Computed values

wurtzite-structure Al0.75Sc0.25N with 6.25% cation-site occupancy by hafnium and 2.08% charge-compensating metal-site vacancies, (0001) film, -1% biaxial strain, one Al32Sc12Hf3N48 SQS, single-domain
functional: GGA-PBEsol
remark: not checked against measurements
piezoelectric stress coefficient e33: 2.69 C m⁻²
piezoelectric stress coefficient e31: -0.73 C m⁻²
piezoelectric stress coefficient e15: -0.29 C m⁻²
piezoelectric modulus e31,f of a laterally clamped film: -2.38 C m⁻²

CuAl2 [I4/mcm], free-standing 0.99 nm thick (110) film, 9 atomic layers, both faces Al-terminated and cut 1.35 Å above the next Al layer, with 4.9 O atoms/nm² adsorbed in an ordered layer on the top face
functional: r2SCAN meta-GGA
remark: not checked against measurements
oxygen adsorption energy ΔE_ads per adatom (referenced to ½ O2, negative if favorable, without zero-point correction): -4.23 eV

an isolated pair of neutral Zn and Cd atoms, lowest electronic state found, relative to the separate atoms
functional: scalar-relativistic LDA
remark: not checked against measurements
interaction energy ΔE_int at 2.4 Å: 0.109 eV
interaction energy ΔE_int at 2.6 Å: -0.125 eV
interaction energy ΔE_int at 2.8 Å: -0.206 eV
interaction energy ΔE_int at 3 Å: -0.218 eV

S-covered RuAl(110) at a coverage of 12.0 S atoms/nm², starting from the clean surface, 1.00 nm² surface cell
functional: rev-vdW-DF2//r²SCAN+rVV10
remark: a rebuilt layer, which a real surface needn't reach; r2SCAN+rVV10 missed its lab check on level shifts; r2SCAN+rVV10's magnetism here may be an artefact
WF: 6.12 eV
work function change relative to the unmodified surface: 1.19 eV

gaseous Ni(MeCp)(OH), name: hydroxo(methylcyclopentadienyl)nickel
functional: ωB97M-V//ωB97X-D3(BJ)
remark: spin-contaminated
energy change of the cation on relaxation from the neutral geometry: -0.27 eV

CH3C(CH3)C(CH3)CH3* → CH3C(CH2)C(CH3)CH3* + H* on Ru(10-11)
functional: r²SCAN+rVV10//rev-vdW-DF2
remark: not checked against measurements
ΔEr (each adsorbed species calculated separately): -0.69 eV

amorphous mixed oxide of indium, gallium and zinc in the atomic proportions 4:1:1, O atom (neighbours Ga at 1.82 Å (which has 4 O), In at 2.06 Å (4 O), In at 2.08 Å (6 O)), melt-quench model no. 2, without defects, 1 eV smearing, energy calibration from the experimental ZnO peak position
functional: r²SCAN with a full core hole
remark: such values missed their lab check; a learned potential made the glass
photon energy at which the O K-edge absorption cross section first reaches 0.25 Mb: 532.19 eV
E_centroid (O K-edge XAS, 528–548 eV): 538.59 eV
position of the 1st of 3 absorption peaks at the O K edge: 534.5 eV
O K-edge NEXAFS peak energy (2nd peak out of 3): 536.5 eV
hν at O K-edge XAS peak 3 of 3: 544.8 eV

W in place of Hf at the 180° domain wall on (100) in polar orthorhombic (Pca21) Hf0.5Zr0.5O2, with the tetragonal pattern reversed and the polar layers in register, cations ordered in planes that alternate along c, charge +2, defect at (0, 0, 0) of the non-polar parent's cell, one defect per 51 Å² of wall, wall moving with oxygen crossing the cation plane
functional: r²SCAN+rVV10
remark: not checked against measurements
barrier to domain-wall motion in the defect-free reference, same wall area: 0.112 eV

non-crystalline In-Ga oxide of metal composition In:Ga = 2:1, In atom (bonded to 6 O at 2.10 to 2.38 Å), undefected host, quenched structure no. 2
functional: r²SCAN with semicore states
remark: such values missed their lab check, which had only other elements; a learned potential made the glass
¹¹⁵In quadrupole coupling C_Q (eQV_zz/h): -244 MHz

delta-AuSn [P63/mmc], DFT-r2SCAN optimised crystal structure
functional: LAK
ballistic conductance per unit area across the (0001) plane: 0.683 ×10¹⁵ S/m²
ballistic conductance per unit area across the (10-10) plane: 0.689 ×10¹⁵ S/m²
ballistic conductance per unit area across the (11-20) plane: 0.700 ×10¹⁵ S/m²
ballistic conductance per unit area across the (10-11) plane: 0.665 ×10¹⁵ S/m²

thermal-mode ALD Rh on Rh(111) (precursor: RhF6, co-reactant: SiH4), doses: 10 Pa for 2 s then 100 Pa for 10 s, with 5 s purges
functional: a mean-field microkinetic model on RPBE//rev-vdW-DF2 (worse than guessing on published processes)
remark: this model missed its lab check; some by-products' volatility is assumed; saturation is unsure, as dense layers rebuild the surface; self-limited growth
net number of Rh atoms deposited per unit area per cycle at 100 °C: 1.5 atoms/nm²
net number of Rh atoms deposited per unit area per cycle at 200 °C: 3.2 atoms/nm²
net number of Rh atoms deposited per unit area per cycle at 300 °C: 7.9 atoms/nm²
net number of Rh atoms deposited per unit area per cycle at 400 °C: 6.3 atoms/nm²

TiSi (titanium silicide) [Pnma], (210) slab, outer planes as cut: Ti2/Ti2/Si2/Si2 at depths of 0.0/0.5/0.6/2.3 Å, axes: 6.5 × 3.6 × 5.0 Å
functional: rev-vdW-DF2
remark: not checked against measurements
surface energy σ (at mid-range chemical potentials): 3.2 J/m^2
surface energy σ (Si-poor limit): 3.0 J/m^2
surface energy σ (Si-rich limit): 3.3 J/m^2